NiAl (nickel monoaluminide) (No. 221) (under a constant hydrostatic pressure of 4 GPa, in tension along [100], other stresses relaxed, stress and strain counted from the hydrostatic state) was studied in r²SCAN, where its true stress at 1% elongation equals 1.21 GPa, its true stress at 2.5% elongation equals 2.67 GPa, its true stress at 5% elongation equals 4.66 GPa, its true stress at 7.5% elongation equals 6.43 GPa, its true stress at 10% elongation equals 7.59 GPa and its true stress at 12.5% elongation equals 8.70 GPa.
Within HSE06-D3(BJ)//r²SCAN+rVV10, the etch step (*C)3SiH + HF(g) → (*C)2SiHF + *CH (HF breaking the Si-C back bond) on (0001) face of 4H-SiC with one hydrogen atom bonded to every surface silicon atom (0.98 nm² cell) (remark: not checked against measurements; on the hexagonally stacked one of this polytype's two terraces) is found to have an E_ads = E(surface + reactant) − E(surface) − E(reactant) of -0.11 eV and an energy of reaction (infinitely separated reactants to product) of 0.61 eV.